Calculated properties

Within DFT-r2SCAN, rhombohedral Mo6Cr7 [R-3m] is found to have a lowest zone-centre optic mode frequency (negative when imaginary) of 87.39 cm⁻¹.

Within DFT-PBEsol, tetragonal Ta4CoAl [P4/mcc] is found to have a lowest zone-centre optic mode frequency (negative when imaginary) of 61.10 cm⁻¹.

Hf2Nb2CN3 [P2/m] was studied in DFT-PBEsol, where its lowest zone-centre optic mode frequency (negative when imaginary) equals 148.0 cm⁻¹.

orthorhombic Zr2InN [Cmcm] was studied in PET-OMAD-S (machine-learned potential), where its lowest zone-centre optic mode frequency (negative when imaginary) equals 59.32 cm⁻¹.

Within DFT-PBEsol, tetragonal Ta2MoO6 [P4_2/mnm] is found to have a lowest zone-centre optic mode frequency (negative when imaginary) of 67.33 cm⁻¹.

rhombohedral Ag6Cu [R-3m] was studied in DFT-PBEsol, where its lowest zone-centre optic mode frequency (negative when imaginary) equals 34.69 cm⁻¹.

monoclinic BaLa5Sb6 [C2/m] was studied in MACE-MPA-0 (machine-learned potential), where its lowest zone-centre optic mode frequency (negative when imaginary) equals 64.76 cm⁻¹.

Within DFT-PBEsol, Mn5Ga6 [Immm] is found to have a lowest zone-centre optic mode frequency (negative when imaginary) of 69.92 cm⁻¹.

Within DFT-PBEsol, Cd4ZnS5 [Imm2] is found to have a lowest zone-centre optic mode frequency (negative when imaginary) of 40.14 cm⁻¹.

orthorhombic Pt2B [Pnnm] was studied in DFT-PBEsol, where its lowest zone-centre optic mode frequency (negative when imaginary) equals 59.58 cm⁻¹.

Within SevenNet-0 (machine-learned potential), cubic Ni6In2N [Fm-3m] is found to have a lowest zone-centre optic mode frequency (negative when imaginary) of 67.34 cm⁻¹.

MnPtGe [P-6m2] was studied in DFT-r2SCAN, where its lowest zone-centre optic mode frequency (negative when imaginary) equals 86.53 cm⁻¹.

Within DFT-r2SCAN, monoclinic Y2Fe2CSn2 [C2/m] is found to have a lowest zone-centre optic mode frequency (negative when imaginary) of 85.76 cm⁻¹.

Within DFT-PBEsol, hexagonal ZrCoC [P-62m] is found to have a lowest zone-centre optic mode frequency (negative when imaginary) of 147.3 cm⁻¹.

Within MACE-MPA-0+D3(BJ) (machine-learned potential), RbK2OsO4 [I-4m2] is found to have a lowest zone-centre optic mode frequency (negative when imaginary) of 70.31 cm⁻¹.

Within PET-MAD-S 1.6 (machine-learned potential), hexagonal HfV6Sn6 [P6/mmm] is found to have a lowest zone-centre optic mode frequency (negative when imaginary) of 61.98 cm⁻¹.